Calculated properties

W (110), bare, reaction MoCp2H2 → MoH(C5H5)2* + H* (MoCp2H2 = bis(cyclopentadienyl)dihydridomolybdenum) at a full inhibitor layer of aniline (bound by aniline → C6H6N* + ½ H2; 2.7 per nm²), lateral cell area: 1.48 nm² by r2SCAN+rVV10 (remark: not checked against measurements; a higher saddle may lie on the way; from a constrained structure, not a true saddle; other bonds change too; the inhibitors move aside, over an unknown barrier; the top may be a constrained point on the way into the layer) => transition-state energy (relative to the separated reactants) -0.02 eV, shift of the transition-state energy by the inhibitor (inhibited less uninhibited surface, each at its best site) 5.04 eV
amorphous HfO2 with 6.7 OH/nm², reaction O-H* + MoCl5 → O-MoCl4* + HCl at a full inhibitor layer of bis(dimethylamino)dimethylsilane (bound by SiMe2(NMe2)2 + H* → SiC4H12N* + C2H7N; 1.7 per nm²), less one molecule per cell,, lateral cell area: 1.19 nm² by r2SCAN+rVV10 (remark: not checked against measurements; one patch of a glass that a learned potential made) => reaction energy (from the separated reactants to the adsorbed products) -1.77 eV, reaction energy (from the separated reactants to the separated products) -1.33 eV
bare Si0.5Ge0.5(100), with buckled dimers (p(2×2)) versus amorphous SiO2 with 4.1 OH per nm², initial uptake of Si3H8 with no inhibitor, precursor gas at 10 Pa by transition-state theory on rev-vdW-DF2//r2SCAN+rVV10 (no better than guessing on published processes) (remark: this method missed its lab check on sticking probabilities; first steps on ideal surfaces, not a film's selectivity; one patch of a glass that a learned potential made; the limits are for a further step that takes 1 s or no time; the slab has a lower form; this approach missed its lab check on selectivity) => lower limit of log10 of the uptake rate on bare SiGe over that on SiO2 (500 °C) 6.3, lower limit of log10 of the uptake rate on bare SiGe over that on SiO2 (600 °C) 4.3, upper limit of log10 of the uptake rate on bare SiGe over that on SiO2 (500 °C) 7.9, upper limit of log10 of the uptake rate on bare SiGe over that on SiO2 (600 °C) 7.0
clean NiSi(010) (Pnma setting, b the shortest axis), tetrakis(dimethylamido)hafnium adsorbed on a full inhibitor layer of butanethiol (bound by BuSH → C4H9S* + H*; 4.4 per nm²), 1.13 nm² supercell, gas pressure 10 Pa by transition-state theory on r2SCAN+rVV10 (remark: not checked against measurements; crowded by its periodic images; the slab has a lower form; with estimated vibrations) => log10 of the equilibrium fractional coverage by the intact molecule, ignoring reactions (250 °C) -8.7
bare Cu(110), MoO2Cl2 adsorbed on a full inhibitor layer of aniline (bound by aniline → C6H6N* + ½ H2; 3.7 per nm²), 1.08 nm² cell, gas at 10 Pa by transition-state theory on r2SCAN+rVV10 (remark: not checked against measurements; it binds more strongly between the inhibitors; rates may be too high at low temperature; with estimated vibrations) => log10 of the equilibrium fractional coverage by the intact molecule, ignoring reactions (400 °C) -7.6
pristine cubic TaN(100), distorted, reaction Ru(EtCp)(dmpd) → Ru(EtCp)* + dmpd* (Ru(EtCp)(dmpd) = (2,4-dimethylpentadienyl)(ethylcyclopentadienyl)ruthenium), lateral cell area: 1.54 nm² by rev-vdW-DF2//r2SCAN+rVV10 (remark: r2SCAN+rVV10 missed its lab check on barriers; a higher saddle may lie on the way; a structure isn't fully relaxed; an unconfirmed saddle; its electronic state is in doubt; the ideal slab's distortion is peculiar to this cell) => transition-state energy (relative to the separated reactants) -1.14 eV
Ru (0001), bare, reaction Ru(tmm)(CO)3 → C7H5O3Ru* + H* (by C-H scission; Ru(tmm)(CO)3 = tricarbonyl(trimethylenemethane)ruthenium) at a full inhibitor layer of butyltrihydroxysilane (bound by Si(nBu)(OH)3 → SiC4H11O3* + ½ H2; 5.1 per nm²), 1.57 nm² supercell, gas pressure 10 Pa by transition-state theory on r2SCAN+rVV10 (remark: not checked against measurements; from a constrained structure, not a true saddle; the inhibitors move aside, over an unknown barrier; with estimated vibrations) => Arrhenius activation energy of the reaction from the adsorbed state (250 °C) 3.67 eV, log10 of the prefactor of the reaction from the adsorbed state in s⁻¹ (250 °C) 12.5, log10 of the rate constant of the reaction from the adsorbed state in s⁻¹ (250 °C) -22.9, log10 of the reaction probability per collision (250 °C) -37.5
TiC(100) (clean surface), reaction Ru(EtCp)2 → Ru(EtCp)* + EtCp* (Ru(EtCp)2 = bis(ethylcyclopentadienyl)ruthenium), lateral cell area: 1.21 nm² by rev-vdW-DF2//r2SCAN+rVV10 (remark: r2SCAN+rVV10 missed its lab check on barriers; a structure isn't fully relaxed; crowded by its periodic images) => activation barrier (from the adsorbed state) 2.09 eV, transition-state energy (relative to the separated reactants) 1.24 eV
amorphous Si2N2O (1.7 NH2/nm², 3.4 OH/nm², 3.4 NH/nm²), reaction N-H* + Mo(PhEt)2 → N-Mo(PhEt)(PhEt·H)* (Mo(PhEt)2 = bis(ethylbenzene)molybdenum), 1.18 nm² supercell, gas pressure 10 Pa by transition-state theory on HSE06-D3(BJ)//r2SCAN+rVV10 (remark: r2SCAN+rVV10 missed its lab check on sticking probabilities; a lower path may exist; crowded by its periodic images; its edge-sharing tetrahedra may be unusually reactive; one patch of a glass that a learned potential made; the slab has a lower form; with estimated vibrations) => log10 of the rate constant of the reaction from the adsorbed state in s⁻¹ (250 °C) -11.5
amorphous Al2O3 with 7.2 OH/nm², reaction SiMe2Cl2 → SiMe2Cl* + Cl* (with one of the surface's OH pulled off it and onto the Si in the product's settled form, so that the unit has no bond to the surface; SiMe2Cl2 = dichlorodimethylsilane), lateral cell area: 1.11 nm² by HSE06-D3(BJ)//r2SCAN+rVV10 (remark: r2SCAN+rVV10 missed its lab check on barriers; a lower path may exist; one patch of a glass that a learned potential made; the slab has a lower form) => activation barrier (from the adsorbed state) 1.19 eV, transition-state energy (relative to the separated reactants) 0.20 eV
CoSi2(111) (bare, Si-Co-Si termination), reaction [C4H9S]* + Hf(NMe2)4 → NMe2* + [C4H9S]Hf(NMe2)3 (Hf(NMe2)4 = tetrakis(dimethylamido)hafnium) at a full inhibitor layer of butanethiol (bound by BuSH → C4H9S* + H*; 3.6 per nm²), less one molecule per cell,, lateral cell area: 1.10 nm² by rev-vdW-DF2//r2SCAN+rVV10 (remark: not checked against measurements) => transition-state energy (relative to the separated reactants) 0.61 eV, activation barrier (from the adsorbed state) 1.60 eV, reaction energy (from the separated reactants to the adsorbed products) 0.56 eV, reaction energy (from the separated reactants to the separated products) 0.45 eV
TiN(100) (clean surface), reaction [C2H5S]* + Mo(CO)6 → [C2H5S]Mo(CO)5* + CO at a full inhibitor layer of diethyl sulfide (bound by Et2S → C2H5S* + C2H5*; 2.2 per nm²), less one molecule per cell,, 1.78 nm² supercell, gas pressure 10 Pa by transition-state theory on r2SCAN+rVV10 (remark: not checked against measurements; an unconfirmed saddle; with estimated vibrations) => Arrhenius activation energy of the reaction from the adsorbed state (250 °C) 1.31 eV, log10 of the prefactor of the reaction from the adsorbed state in s⁻¹ (250 °C) 13.1, log10 of the rate constant of the reaction from the adsorbed state in s⁻¹ (250 °C) 0.5, log10 of the reverse rate constant in s⁻¹ (250 °C) 6.4, log10 of the reaction probability per collision (250 °C) -6.5
amorphous SiO2 with 4.1 OH per nm², reaction [C6H5O]* + Ru(tmm)(CO)3 → [C6H5O]Ru(tmm)(CO)2* + CO (Ru(tmm)(CO)3 = tricarbonyl(trimethylenemethane)ruthenium) at a full inhibitor layer of phenol (bound by phenol + OH* → C6H5O* + H2O; 4.1 per nm²), less one molecule per cell,, 1.45 nm² cell by ωB97M-V//r2SCAN+rVV10 (remark: not checked against measurements; one patch of a glass that a learned potential made; the slab has a lower form) => reaction energy (from the separated reactants to the adsorbed products) 1.25 eV, reaction energy (from the separated reactants to the separated products) 1.43 eV
uncovered TiC(100) compared with amorphous SiO2 having an OH density of 4.1 nm⁻², initial uptake of tricarbonyl(trimethylenemethane)ruthenium with no inhibitor, precursor gas at 10 Pa by transition-state theory on r2SCAN+rVV10 (no better than guessing on published processes) (remark: this method missed its lab check on sticking probabilities; first steps on ideal surfaces, not a film's selectivity; one patch of a glass that a learned potential made; the limits are for a further step that takes 1 s or no time; the reference surface relaxed to a lower form; the slab has a lower form; this approach missed its lab check on selectivity; uptake on TiC(100) may be too low) => lower limit of log10 of the uptake rate on TiC(100) over that on SiO2 (250 °C) 6.0, lower limit of log10 of the uptake rate on TiC(100) over that on SiO2 (350 °C) 4.0, upper limit of log10 of the uptake rate on TiC(100) over that on SiO2 (250 °C) 8.8, upper limit of log10 of the uptake rate on TiC(100) over that on SiO2 (350 °C) 9.9
Si(100) (2×1) whose dimers each hold one OH and one H, with every OH on the same side of the row, paired against amorphous SiO2 with 4.1 OH per nm², initial uptake of tricarbonyl(trimethylenemethane)ruthenium with no inhibitor, precursor gas at 10 Pa by transition-state theory on ωB97M-V//r2SCAN+rVV10 (no better than guessing on published processes) (remark: r2SCAN+rVV10 missed its lab check on sticking probabilities; first steps on ideal surfaces, not a film's selectivity; one patch of a glass that a learned potential made; the limits are for a further step that takes 1 s or no time; the reference surface relaxed to a lower form; the slab has a lower form; this approach missed its lab check on selectivity) => lower limit of log10 of the uptake rate on hydroxylated Si over that on SiO2 (350 °C) -7.1, upper limit of log10 of the uptake rate on hydroxylated Si over that on SiO2 (350 °C) -1.6
bare tetragonal W2N(001), of the β-Mo2N type, MoO2Cl2 adsorbed on a full inhibitor layer of (dimethylamino)trimethylsilane (bound by SiMe3(NMe2) → SiC5H14N* + ½ H2; 2.0 per nm²), 1.46 nm² cell, gas at 10 Pa by transition-state theory on optB88-vdW//r2SCAN+rVV10 (remark: not checked against measurements; its electronic state is in doubt; the slab has a lower form; with estimated vibrations) => log10 of the equilibrium fractional coverage by the intact molecule, ignoring reactions (400 °C) 0.0
AlN(0001), with NH2 on three in four of the top Al atoms and NH3 on the rest, carrying the product of N-H* + Ru(acac)2(CO)2 → N-Ru(acac)(CO)2* + Hacac, H2 adsorbed, 1.00 nm² supercell, gas pressure 10 Pa by transition-state theory on rev-vdW-DF2//r2SCAN+rVV10 (remark: not checked against measurements; the polar slab has an unscreened field; the precursor's own reaction is doubtful) => log10 of the equilibrium fractional coverage by the intact molecule, ignoring reactions (250 °C) -8.0
amorphous Si3N4 surface with 4.3 NH2 nm⁻² and 4.3 NH nm⁻², reaction N-H* + Ru(EtCp)2 → N-Ru(EtCp)* + EtCpH (Ru(EtCp)2 = bis(ethylcyclopentadienyl)ruthenium) at a full inhibitor layer of pinacolborane (bound by HBpin + H* → BC6H12O2* + H2; 1.7 per nm²), less one molecule per cell,, lateral cell area: 1.16 nm² by r2SCAN+rVV10 (remark: one patch of a glass that a learned potential made; the slab has a lower form) => Bader charge of the reacting N atom at the transition state -1.62 e, Bader charge of the reacting H atom at the transition state 0.29 e, Bader charge of the reacting Ru atom at the transition state 0.80 e, Bader charge of the reacting C atom at the transition state -0.16 e
NH2/H-terminated Si(100)-(2×1) (one of each per dimer, all NH2 on the same side of the dimer row), reaction [C4H9S]* + Ru(tmm)(CO)3 → [C4H9S]Ru(tmm)(CO)2* + CO (Ru(tmm)(CO)3 = tricarbonyl(trimethylenemethane)ruthenium) at a full inhibitor layer of butanethiol (bound by BuSH + NH2* → C4H9S* + NH3; 3.4 per nm²), 1.18 nm² supercell, gas pressure 10 Pa by transition-state theory on optB88-vdW//r2SCAN+rVV10 (remark: not checked against measurements; a spectator ligand has slipped on or left its metal; an unconfirmed saddle; with estimated vibrations) => Arrhenius activation energy of the reaction from the adsorbed state (250 °C) 1.93 eV, log10 of the rate constant of the reaction from the adsorbed state in s⁻¹ (250 °C) -4.9, log10 of the reverse rate constant in s⁻¹ (250 °C) 4.9, log10 of the reaction probability per collision (250 °C) -17.6
amorphous WO3 with 4.1 OH/nm² (model of the native oxide on W), H2 adsorbed on a full inhibitor layer of acetic acid (bound by AcOH + OH* → C2H3O2* + H2O; 3.4 per nm²), lateral cell area: 1.46 nm² by r2SCAN+rVV10 (remark: one patch of a glass that a learned potential made; the reference surface relaxed to a lower form) => change in the cell's dipole moment on adsorption (positive if its positive end points outward) 0.00 e Å, zero-point correction to the adsorption energy 0.05 eV, harmonic entropy of adsorption (250 °C, 1 bar) -71 J/(mol K)
bare C54-TiSi2(001), reaction C4H12NSi* + H2O → C4H13NSi + OH* at a full inhibitor layer of bis(dimethylamino)dimethylsilane (bound by SiMe2(NMe2)2 → SiC4H12N* + C2H6N*; 1.3 per nm²), 1.57 nm² cell, gas at 10 Pa by transition-state theory on r2SCAN+rVV10 (remark: this method missed its lab check on layers' densities and losses; the slab has a lower form) => log10 of the net rate per site in s⁻¹, ignoring competing reactions (150 °C) 3.8, log10 of the net rate per site in s⁻¹, ignoring competing reactions (250 °C) 3.4, log10 of the net rate per site in s⁻¹, ignoring competing reactions (350 °C) 3.0, log10 of the net rate per site in s⁻¹, ignoring competing reactions (450 °C) 2.8
ZnO(0001) (wurtzite, hydroxylated, bridging OH 5.6/nm²), bis(cyclopentadienyl)ruthenium adsorbed, lateral cell area: 1.08 nm² by transition-state theory on r2SCAN+rVV10 (remark: not checked against measurements; the polar slab has an unscreened field) => Arrhenius activation energy of molecular desorption (250 °C) 0.71 eV, log10 of the prefactor of molecular desorption in s⁻¹ (250 °C) 16.1, log10 of the rate constant of molecular desorption in s⁻¹ (150 °C) 7.7, log10 of the rate constant of molecular desorption in s⁻¹ (250 °C) 9.3, log10 of the rate constant of molecular desorption in s⁻¹ (350 °C) 10.4, log10 of the rate constant of molecular desorption in s⁻¹ (450 °C) 11.1
bare TiN(100) versus amorphous HfO2 with 6.7 OH per nm², initial uptake of tris(cyclopentadienyl)lanthanum with no inhibitor, precursor at 10 Pa by transition-state theory on r2SCAN+rVV10 (no better than guessing on published processes) (remark: this method missed its lab check on sticking probabilities; first steps on ideal surfaces, not a film's selectivity; one patch of a glass that a learned potential made; the limits are for a further step that takes 1 s or no time; this approach missed its lab check on selectivity; uptake on TiN(100) may be too high) => lower limit of log10 of the uptake rate on TiN(100) over that on HfO2 (150 °C) -2.3, lower limit of log10 of the uptake rate on TiN(100) over that on HfO2 (250 °C) -2.8, lower limit of log10 of the uptake rate on TiN(100) over that on HfO2 (350 °C) -3.1, upper limit of log10 of the uptake rate on TiN(100) over that on HfO2 (150 °C) 0.0, upper limit of log10 of the uptake rate on TiN(100) over that on HfO2 (250 °C) 0.0, upper limit of log10 of the uptake rate on TiN(100) over that on HfO2 (350 °C) 0.0
bare Co(0001), reaction HfCpCl3 → HfCl3* + C5H5* (HfCpCl3 = trichloro(cyclopentadienyl)hafnium), 0.84 nm² cell by RPBE//r2SCAN+rVV10 (remark: not checked against measurements) => reaction energy (from the separated reactants to the adsorbed products) 0.14 eV
a-MoO3 surface (4.1 OH nm⁻²) representing the native oxide of molybdenum, reaction [C2H3O2]* + MoCl5 → Cl* + [C2H3O2]MoCl4* at a full inhibitor layer of acetic acid (bound by AcOH + OH* → C2H3O2* + H2O; 4.1 per nm²), 1.46 nm² supercell, gas pressure 10 Pa by transition-state theory on optB88-vdW//r2SCAN+rVV10 (remark: not checked against measurements; a structure isn't fully relaxed; from a constrained structure, not a true saddle; one patch of a glass that a learned potential made; the product can fall back, so it assumes a further step that takes 1 s; the reference layer relaxed to a lower form; with estimated vibrations) => log10 of the net rate per site in s⁻¹, ignoring competing reactions (250 °C) -4.1, log10 of the net rate per site in s⁻¹, ignoring competing reactions (400 °C) -6.2, log10 of the net rate per site in s⁻¹, ignoring competing reactions (550 °C) -7.5
bare Mo(110) surface against a GaN(0001) surface with mixed OH/H2O termination, three OH for every H2O on the top Ga atoms, initial uptake of MoO2Cl2 with no inhibitor, precursor gas at 10 Pa by transition-state theory on r2SCAN+rVV10 (no better than guessing on published processes) (remark: this method missed its lab check on sticking probabilities; first steps on ideal surfaces, not a film's selectivity; the limits are for a further step that takes 1 s or no time; the slab has a lower form; this approach missed its lab check on selectivity; uptake on GaN may be too low; uptake on Mo(110) may be too high) => lower limit of log10 of the uptake rate on Mo(110) over that on GaN (250 °C) 0.2, lower limit of log10 of the uptake rate on Mo(110) over that on GaN (400 °C) 1.3, lower limit of log10 of the uptake rate on Mo(110) over that on GaN (550 °C) 2.3, upper limit of log10 of the uptake rate on Mo(110) over that on GaN (250 °C) 1.3, upper limit of log10 of the uptake rate on Mo(110) over that on GaN (400 °C) 2.5, upper limit of log10 of the uptake rate on Mo(110) over that on GaN (550 °C) 3.3
bare Mo(110), reaction InCp → In* + C5H5* (InCp = (cyclopentadienyl)indium) at a full inhibitor layer of aniline (bound by aniline → C6H6N* + ½ H2; 2.6 per nm²), less one molecule per cell,, 1.54 nm² cell by rev-vdW-DF2//r2SCAN+rVV10 (remark: not checked against measurements) => transition-state energy (relative to the separated reactants) -1.21 eV, activation barrier (from the adsorbed state) 0.47 eV, shift of the transition-state energy by the inhibitor (inhibited less uninhibited surface, each at its best site) 1.09 eV, reaction energy (from the separated reactants to the adsorbed products) -1.77 eV
a-TiO2 (4.1 OH nm⁻²) bearing O-Mo(CO)3(cht·H)* from O-H* + Mo(cht)(CO)3 → O-Mo(CO)3(cht·H)*, H2 adsorbed, lateral cell area: 1.46 nm² by rev-vdW-DF2//r2SCAN+rVV10 (remark: not checked against measurements; one patch of a glass that a learned potential made) => molecular adsorption energy (negative if bound) -0.09 eV